DFT results

* α-GaN, F-Mn pair (F_N–Mn_Ga), charge +2, spin 2, about Cs symmetry, nucleus: Ga with 4 N at 1.93 to 1.98 Å, 3.13 Å from the atom with the most spin, mean of 2 alike: DD-PBE0 on HSE06 geometries (remark: the isotropic part lacks core polarization) isotropic ⁶⁹Ga hyperfine coupling a 9.28 MHz, axial ⁶⁹Ga hyperfine coupling b (A∥ = a + 2b) 0.67 MHz